Simulation summary

| Compound | Symmetry | Theory | Shear modulus of elasticity [GPa] | Young's modulus (Y) [GPa] |
|---|---|---|---|---|
| orthorhombic SrZn4Ge2 | Cmmm, no. 65 | r2SCAN meta-GGA | 35 | 89 |
| double perovskite Sr2CaTeO6 | - | r2SCAN meta-GGA | 65 | 165 |
| orthorhombic Y4Sb3Se | Cmmm, no. 65 | r2SCAN meta-GGA | 43 | 106 |
| rhombohedral HgIn2Se3 | R3m, no. 160 | r2SCAN+rVV10 | 11 | 30 |
| monoclinic NaNdFeWO6 | P21, no. 4 | r2SCAN+U | 54 | 142 |
| orthorhombic HfTi2N3 | Immm, no. 71 | DFT (PBEsol) | 180 | 446 |
| CaCuSn | P63/mmc | r2SCAN meta-GGA | 28 | 71 |
| Ruddlesden-Popper Ca3Ti2O7 | - | r2SCAN meta-GGA | 79 | 202 |